DFT results

Compound; Symmetry; System; Functional; Remark; Result
3C-CSi; F-43m, no. 216; C self-interstitial, 3C polytype, charge +2, D2d symmetry, local vibrational mode: the highest of 2, mainly a stretch of C-C; HSE06 at r2SCAN's lattice; -; harmonic vibrational wavenumber 1802 cm-1
Mg-Si co-doped wurtzite AlN with 16.7% Mg and 16.7% Si on the cation sites; -; (0001) film, equibiaxial strain +2%, one SQS realization (Al32Mg8Si8N48), lowest unconstrained path found for polarization switching in 48 f.u.; HSE06 on r2SCAN+rVV10 geometries; not checked against measurements; ΔE_sw (switching barrier) 77.6 meV per formula unit
ordered Hf0.5Zr0.5O2; Pc, no. 7; Zr-site La paired with Hf-site Y, ordered phase of the alloy, minimum-energy defect configuration at each q; DD-r2SCAN; not checked against measurements; "lowest eigenvalue of the elastic dipole tensor in charge state 0 (positive for lattice expansion) 24.6 eV; middle principal value of the elastic dipole tensor P_ij at q = 0 (positive = expands the crystal) 28.8 eV; largest eigenvalue of the defect force-dipole tensor at charge 0 (positive when the defect expands the lattice) 34.4 eV"
clean Si0.5Ge0.5(100) p(2×2) with asymmetric dimers; -; etch step COF2(g) → COF (on 1 Ge and 1 Si) + F (on 1 Si) (COF2 breaking its C-F bond), cell area 1.22 nm²; HSE06-D3(BJ)//r2SCAN+rVV10; "not checked against measurements; one random arrangement of the alloy; the path starts from an adduct; the saddle covers only a later part of the step; the saddle covers only part of the step"; energy barrier for the reverse reaction 2.01 eV